Simulation summary

Within PBEsol, one W adatom on 0.25 ML I/Cu(100) (remark: not checked against measurements; it may sink or react before it hops; the added element's arrangement is assumed) is found to have an activation energy for adatom hopping along the easiest direction of 0.882 eV.

a single Au adatom on Mo(110) under 1.5% of biaxial compression was studied in r2SCAN+rVV10 (remark: not checked against measurements), where its activation energy for adatom hopping along the easiest direction equals 0.240 eV.